DFT results

1. Al2 Ga1 P3 [P3m1], under 0.5 GPa pressure: PET-MAD-S 1.6 (machine-learned potential) mean κ_lat (T = 300 K) 51.97 W m⁻¹ K⁻¹, phonon thermal conductivity perpendicular to the c-axis at 300 K 59.07 W m⁻¹ K⁻¹, c-axis phonon thermal conductivity κ_ph at T = 300 K 37.78 W m⁻¹ K⁻¹, Tr(κ_L)/3 at 300 K with zero isotopic mass variance 53.22 W m⁻¹ K⁻¹
2. Ge1 O4 Ti1 [Cmmm], -1.5% [001] uniaxial strain: PET-MAD-S 1.6 (machine-learned potential) mean κ_lat (T = 300 K) 22.33 W m⁻¹ K⁻¹, Tr(κ_L)/3 at 300 K with zero isotopic mass variance 22.76 W m⁻¹ K⁻¹
3. Al1 Ga1 N3 Sc1 [Imm2], under 7.5 GPa pressure: PET-OMAD-S (machine-learned potential) mean κ_lat (T = 300 K) 11.62 W m⁻¹ K⁻¹, Tr(κ_L)/3 at 300 K with zero isotopic mass variance 11.65 W m⁻¹ K⁻¹
4. ordered GaP₀.₅Sb₀.₅ [I4̄2d]: PET-MAD-S 1.6 (machine-learned potential) mean κ_lat (T = 300 K) 25.45 W m⁻¹ K⁻¹, phonon thermal conductivity perpendicular to the c-axis at 300 K 26.63 W m⁻¹ K⁻¹, c-axis phonon thermal conductivity κ_ph at T = 300 K 23.11 W m⁻¹ K⁻¹, Tr(κ_L)/3 at 300 K with zero isotopic mass variance 26.41 W m⁻¹ K⁻¹
5. InAl2BN4 [P-42m]: PET-OMAD-S (machine-learned potential) mean κ_lat (T = 300 K) 47.45 W m⁻¹ K⁻¹, phonon thermal conductivity perpendicular to the c-axis at 300 K 48.92 W m⁻¹ K⁻¹, c-axis phonon thermal conductivity κ_ph at T = 300 K 44.49 W m⁻¹ K⁻¹, Tr(κ_L)/3 at 300 K with zero isotopic mass variance 47.88 W m⁻¹ K⁻¹
6. Al2 As2 Ga1 Sb1 [I4̄m2], under 1.5 GPa pressure: r²SCAN mean κ_lat (T = 300 K) 37.31 W m⁻¹ K⁻¹, phonon thermal conductivity perpendicular to the c-axis at 300 K 40.36 W m⁻¹ K⁻¹, Tr(κ_L)/3 at 300 K with zero isotopic mass variance 38.00 W m⁻¹ K⁻¹
7. tetragonal PtS, -1% [100] uniaxial strain: PET-OMat-S (machine-learned potential) mean κ_lat (T = 300 K) 59.14 W m⁻¹ K⁻¹, phonon thermal conductivity perpendicular to the c-axis at 300 K 58.95 W m⁻¹ K⁻¹, c-axis phonon thermal conductivity κ_ph at T = 300 K 59.51 W m⁻¹ K⁻¹, Tr(κ_L)/3 at 300 K with zero isotopic mass variance 61.78 W m⁻¹ K⁻¹
8. Cd2HgS3 [Imm2]: PET-OMAD-S (machine-learned potential) mean κ_lat (T = 300 K) 2.361 W m⁻¹ K⁻¹, Tr(κ_L)/3 at 300 K with zero isotopic mass variance 2.389 W m⁻¹ K⁻¹
9. Cd2HgZn2Te5 [R3m]: GGA-PBEsol (remark: doubtful) mean κ_lat (T = 300 K) 2.334 W m⁻¹ K⁻¹, c-axis phonon thermal conductivity κ_ph at T = 300 K 1.521 W m⁻¹ K⁻¹, Tr(κ_L)/3 at 300 K with zero isotopic mass variance 2.363 W m⁻¹ K⁻¹
10. rock-salt MgSe [Fm3̄m]: GGA-PBEsol mean κ_lat (T = 300 K) 11.94 W m⁻¹ K⁻¹, Tr(κ_L)/3 at 300 K with zero isotopic mass variance 12.29 W m⁻¹ K⁻¹
11. Cd2 Mg1 S2 Se1 [I4̄m2], +1.6% (001) biaxial strain: PET-MAD-S 1.6 (machine-learned potential) mean κ_lat (T = 300 K) 7.561 W m⁻¹ K⁻¹, phonon thermal conductivity perpendicular to the c-axis at 300 K 8.472 W m⁻¹ K⁻¹, Tr(κ_L)/3 at 300 K with zero isotopic mass variance 7.766 W m⁻¹ K⁻¹
12. C1 Mg1 N2 [Pnma]: PET-OMat-S (machine-learned potential) mean κ_lat (T = 300 K) 9.162 W m⁻¹ K⁻¹, Tr(κ_L)/3 at 300 K with zero isotopic mass variance 9.376 W m⁻¹ K⁻¹